LDA gives KNa₂P in Fm3̄m, no. 225 a bulk modulus B of 29 GPa.
r2SCAN+rVV10 gives BaAl₂ZrO₆ in P3̄m1, no. 164 an enthalpy of formation of -3.1 eV atom⁻¹.
HLE17 gives silver telluride in P6₃/mmc, no. 194 a D(E) averaged from about 0.2 eV below to about 0.2 eV above E_F of 0.063 states/eV per atom.
PET-MAD-S 1.6 (machine-learned potential) predicts that La₂W₄SiGe₃C₂ in I4mm, no. 107 (under uniaxial strain of -1.6% in the [110] direction) has a volume per atom of 17 A^3/atom.